Calculated properties

PET-MAD-S 1.6 (machine-learned potential) run on Hf6AlSiC4 in P-6m2 finished: bulk modulus = 158 GPa